| formula | space group | theory | remark | energy of mixing ΔE_mix (reference states: RbNbCl6 and RbNbI6, both in space group R-3) [meV per atom] |
|---|---|---|---|---|
| RbNbI4Cl2 | P-1 | PBEsol | doubtful: the cell and its end members may not have kept one structure | 3.295 |